Simulation summary

| Compound | Space group | Functional | Atomic volume [Å³/atom] |
|---|---|---|---|
| tetragonal RhMn3Sc2Si4 | P-4m2, No. 115 | r2SCAN meta-GGA | 15.0 |
| orthorhombic PtSrGe2 | Cmcm, No. 63 | r2SCAN meta-GGA | 21.7 |
| orthorhombic GaNi2La | Pmmn, No. 59 | r2SCAN meta-GGA | 18.2 |
| monoclinic HfSrS3 | C2/m, No. 12 | r2SCAN+rVV10 | 24.1 |